Computed values

* bare Ru(0001) versus methylated amorphous SiO2 (a model of SiOCH), with 2.8 Si-CH3 and 1.4 OH per nm², initial uptake of (1-ethyl-1,4-cyclohexadiene)(ethylbenzene)ruthenium after the inhibitor (dimethylamino)trimethylsilane (100 Pa; a full layer wherever it stays), precursor at 10 Pa: transition-state theory on r²SCAN+rVV10 (no better than guessing on published processes) (remark: this method missed its lab check on sticking probabilities; first steps on ideal surfaces, not a film's selectivity; one patch of a glass that a learned potential made; the slab may have a lower form; this approach missed its lab check on selectivity; uptake on Ru(0001) is rough; uptake on SiOCH may be too low) log10 of the uptake rate on Ru(0001) over that on SiOCH (150 °C) -4.3, log10 of the uptake rate on Ru(0001) over that on SiOCH (250 °C) -2.8